Simulation summary

Compound, Symmetry, System, Theory, Remark, Result
quartz (SiO2), P3221, "magnesium substituting for silicon adjacent to interstitial hydrogen, charge -1, C1 symmetry, atom: the defect's H, with 1 O as neighbours", r2SCAN meta-GGA, -, "single-atom (Einstein) wavenumber (stiffest axis, with all other atoms held) 3380 cm-1; single-atom (Einstein) wavenumber (middle axis, with all other atoms held) 989 cm-1; single-atom (Einstein) wavenumber (softest axis, with all other atoms held) 544 cm-1"
H atom adsorbed on an otherwise clean β-Ga2O3(010) slab, -, coverage 0.73 per nm², r2SCAN+rVV10, "a self-trapped state could be lower; the gap nearly closes, so it's sensitive to the cell and method; the surface is metastable, as it has a lower form", nonlocal dispersion term of the adsorption energy -0.05 eV; zero-point energy change on adsorption 0.29 eV; highest harmonic wavenumber of the adsorbate 2150 cm-1
a-InGaZnO4 at a low density of 5.53 g/cm³, -, "O atom (bonded to 1 In and 2 Zn; 3.51 Å from the defect) at an O vacancy (charge +2; the missing O was bonded to 1 Ga and 3 Zn; nearest metals Ga at 2.3 Å, Zn at 2.6 Å, Zn at 3.1 Å, Zn at 3.5 Å and Ga at 3.6 Å)", r2SCAN meta-GGA, such values missed their lab check; a learned potential made the glass, quadrupole coupling C_Q of ¹⁷O 3.68 MHz; field-gradient asymmetry η 0.48
"free-standing HfO2(111) (cubic P-43m parent phase, thickness of 4 cation layers)", -, "bare, held to its symmetry", r2SCAN+rVV10, not checked against measurements; keeps its phase only while its symmetry is held, mean cation Bader charge in cation layer 1 (counted from the face with the higher vacuum level) 2.67 e; mean cation Bader charge in cation layer 2 (counted from the face with the higher vacuum level) 2.69 e; mean cation Bader charge in cation layer 3 (counted from the face with the higher vacuum level) 2.69 e; mean cation Bader charge in cation layer 4 (counted from the face with the higher vacuum level) 2.67 e
a-In–Ga–Zn–O with cation ratio In:Ga:Zn = 2:1:3, -, "In atom (neighbours O at 2.12, 2.12, 2.25, 2.27, 2.30 and 2.31 Å; nearest metal Zn at 3.10 Å; 5.13 Å from the defect) at an O vacancy (charge +1; the missing O was bonded to 1 In, 1 Ga and 1 Zn; nearest metals Ga at 2.0 Å, Zn at 2.2 Å, In at 2.3 Å, In at 2.9 Å and Zn at 3.2 Å)", r2SCAN meta-GGA, not checked against measurements; a learned potential made the glass; this method's Ga and In couplings were 30 to 70% too small in two measured radicals; the isotropic part lacks core polarization; this form is never the stable one in HSE06, isotropic ¹¹⁵In hyperfine coupling 125 MHz; principal ¹¹⁵In hyperfine value (smallest in size) 122 MHz; principal ¹¹⁵In hyperfine value (middle in size) 123 MHz; principal ¹¹⁵In hyperfine value (largest in size) 129 MHz
OH-terminated amorphous Al2O3 (7.2 OH nm⁻²), -, "reaction O-H* + Ru(C6H6)(chd) → O-Ru(C6H6)(chd·H)* (Ru(C6H6)(chd) = (benzene)(1,3-cyclohexadiene)ruthenium), 1.11 nm² cell, gas at 10 Pa", transition-state theory on r2SCAN+rVV10, "this method missed its lab check on sticking probabilities; a lower path may exist; includes a surface proton's move; one patch of a glass that a learned potential made; other bonds change too; the product can fall back, so it assumes a further step that takes 1 s; the slab has a lower form", "log10 of the net rate per site in s⁻¹, ignoring competing reactions (150 °C) -6.0; log10 of the net rate per site in s⁻¹, ignoring competing reactions (250 °C) -7.8; log10 of the net rate per site in s⁻¹, ignoring competing reactions (350 °C) -9.0; log10 of the net rate per site in s⁻¹, ignoring competing reactions (450 °C) -9.8"
beta-Si3N4 (0001) surface bearing 6.0 NH2 and 6.0 NH per nm², -, "etch step (*N)2(*NH)Si(NH2) + HI(g) → (*N)2(*NH)SiI + NH3(g) (HI replacing NH2), 1.50 nm² cell", transition-state theory on ωB97M-V//r2SCAN+rVV10 with a CCSD(T) cluster correction, r2SCAN+rVV10 missed its lab check on barriers; a higher saddle may lie on the way; the saddle covers only a later part of the step; the saddle may be that of another motion, "log10 of the rate of crossing the barrier in s⁻¹ (from the gas at 1 Torr, per free site, 25 °C) -15.9; log10 of the rate of crossing the barrier in s⁻¹ (from the gas at 1 Torr, per free site, 250 °C) -7.7; log10 of the rate of crossing the barrier in s⁻¹ (from the gas at 1 Torr, per free site, 600 °C) -3.3; log10 of the rate constant of crossing the barrier in s⁻¹ (from the start of the path, 25 °C) -20.4; log10 of the rate constant of crossing the barrier in s⁻¹ (from the start of the path, 250 °C) -5.7; log10 of the rate constant of crossing the barrier in s⁻¹ (from the start of the path, 600 °C) 2.2"
gas-phase Cl⁺ formation via e⁻ + GeCl → Ge + Cl⁺ + 2e⁻, -, -, ωB97M-V//ωB97X-D3(BJ), not checked against measurements; an atom's spin-orbit lowering may be too small, thermochemical threshold energy at 0 K 17.06 eV
[Cu(C3H3N2)2]⁻ anion in water, -, "linear, singlet, ligand bound by 2 ring N; ligand, in any protonation state: pyrazole", B3LYP-D4/C-PCM with no outer waters, -, highest harmonic wavenumber 3251 cm-1
"Ru(0001), with a quarter layer of O in hcp hollows (2×2)", -, "RuO4 adsorbed, 1.01 nm² cell", rev-vdW-DF2//r2SCAN+rVV10, "not checked against measurements; a lower, reacted state exists", molecular adsorption energy (negative if bound) -3.11 eV
bis(1-dimethylamino-2-methyl-2-propoxo)germanium adsorbed on bare Cu(111), -, "coverage 0.67 per nm², intact", r2SCAN+rVV10, -, net Bader charge on the adsorbate 0.21 e; work function change on adsorption -1.62 eV
"OH-covered Cu2O(100) (5.6 bridging OH per nm²), a model for native Cu oxide", -, "reaction O-H* + Ru(acac)2(CO)2 → O-Ru(acac)(CO)2* + Hacac (Ru(acac)2(CO)2 = bis(acetylacetonato)dicarbonylruthenium), 1.43 nm² cell, gas at 10 Pa", transition-state theory on HSE06-D3(BJ)//r2SCAN+rVV10, not checked against measurements, Arrhenius activation energy of desorption of the gaseous product (250 °C) 1.24 eV; log10 of the rate constant of desorption of the gaseous product in s⁻¹ (250 °C) 6.7